{"compound": "vacancy on an O site in an W(110)/a-SiO2/W(110) stack enriched by 1.8 O atoms per square nanometre", "system": "interface 2, a-SiO2 side, 6.0 Å from the electrode's surface plane, site bonded to 2 Si, 8.8×10¹³ /cm²", "method": "DFT (r2SCAN)", "remark": "one site in one model", "q at EF of the electrode [e]": 0.00, "number of electrons the electrode gains from the defect, from Bader analysis": 0.04, "d_min(Si–Si) across the vacancy [angstrom]": 2.43}
{"compound": "a-InGaZnO (In:Ga:Zn = 1:1:4) with one O atom replaced by N", "system": "O site with Ga, Zn and In neighbors at 1.83, 1.98 and 2.05 Å in the pristine host, Fermi level at the CBM, relative to ½N2 and ½O2", "method": "hybrid DFT (HSE06)", "remark": "a learned potential made the glass; not checked against measurements, and a related check on crystals missed; a single hole may be bound too weakly; one site in one model", "ΔEf (charge 0) [eV]": 4.78}